Calculated properties

r²SCAN predicts that the (0001) face of BaCa2N2 (P-3m1, trigonal) has a specific surface energy of 0.60 J/m². r²SCAN predicts that the (110) face of Mn3Co8Si5 (Pm-3m, cubic) has a specific surface energy of 2.22 J/m². r²SCAN predicts that the (120) face of ZnBeS2 (Pna21, orthorhombic) has a specific surface energy of 0.56 J/m². r²SCAN gives the (102) face of ZrVZn4 (P4/mmm, tetragonal) a specific surface energy of 1.56 J/m². r²SCAN predicts that the (320) surface of B2AsP (Pna21) has a specific surface energy of 1.50 J/m². r²SCAN gives the (211) face of BaGeAs2 (I-42d, tetragonal) (remark: may be polar) a specific surface energy of 0.57 J/m². r²SCAN+rVV10 predicts that the (0001) surface of RbPtGa2 (R-3m) has a specific surface energy of 0.17 J/m². r²SCAN gives the (120) face of MgZnSnIrSbO8 (P212121, orthorhombic) a specific surface energy of 1.14 J/m². r²SCAN predicts that the (010) face of WCo2Rh (Cmcm, orthorhombic) has a specific surface energy of 2.80 J/m². r²SCAN gives the (01-13) face of Sr3AlHfTaO9 (P3c1, trigonal) a specific surface energy of 1.36 J/m². r²SCAN predicts that the (310) face of ordered Ta0.5Nb0.5 (Cmmm, orthorhombic) has a specific surface energy of 2.64 J/m². r²SCAN gives the (102) surface of LiMgZnAlS4 (I-4) a specific surface energy of 0.68 J/m². r²SCAN predicts that the (001) face of ζ-niobium(V) oxide has a specific surface energy of 0.86 J/m². r²SCAN+rVV10 predicts that the (001) face of As15Te2S16Br15 (P1, triclinic) has a specific surface energy of 0.25 J/m². r²SCAN predicts that the (100) face of ZrVCu4 (F-43m, cubic) has a specific surface energy of 1.95 J/m². r²SCAN predicts that the (11-20) surface of Ca4Ga6O12(O2) (R3m) has a specific surface energy of 1.06 J/m². LDA gives the (001) face of Zr4MoGe3 (I4/mcm, tetragonal) a specific surface energy of 2.08 J/m². r²SCAN gives the (100) surface of ZnSn2O5 (Cmcm) a specific surface energy of 0.95 J/m². r²SCAN predicts that the (101) face of Mo3Ni20B6 (Imm2, orthorhombic) (non-spin-polarized) has a specific surface energy of 2.68 J/m². r²SCAN+rVV10 predicts that the (103) face of Mg5Bi2Se2 (I-42d, tetragonal) has a specific surface energy of 0.64 J/m². r²SCAN predicts that the (111) surface of Ag2BiBrF4 (C2/m) has a specific surface energy of 0.36 J/m². r²SCAN predicts that the (30-31) face of PaNi5 (P6/mmm, hexagonal) has a specific surface energy of 2.29 J/m². r²SCAN+rVV10 predicts that the (103) face of Ta2Co2GaSb (I-42d, tetragonal) (non-spin-polarized) has a specific surface energy of 2.84 J/m². r²SCAN predicts that the (011) face of Ta10Ni2Rh3 (Pnnm, orthorhombic) (non-spin-polarized) has a specific surface energy of 2.80 J/m². r²SCAN gives the (100) face of Ag3VTe4 (P-43m, cubic) (remark: may be polar) a specific surface energy of 0.34 J/m². r²SCAN+rVV10 predicts that the (0001) surface of 3R-NbSe2 (R3m) has a specific surface energy of 0.19 J/m². r²SCAN gives the (10-1) face of LiNiSn (P21/m, monoclinic) (non-spin-polarized) (remark: perhaps lowered by a distortion) a specific surface energy of 0.85 J/m². r²SCAN+rVV10 predicts that the (100) surface of NaCuAl2Te4 (I-4) has a specific surface energy of 0.44 J/m². r²SCAN gives the (031) face of Cu3SeCl2 (Imm2, orthorhombic) a specific surface energy of 0.19 J/m². r²SCAN gives the (001) face of Nb3Ag (C2/m, monoclinic) a specific surface energy of 0.89 J/m². r²SCAN predicts that the (01-15) face of YRh3 (R-3m, rhombohedral) has a specific surface energy of 1.99 J/m². r²SCAN gives the (102) surface of Rh2InGa (P4/mmm) a specific surface energy of 1.32 J/m².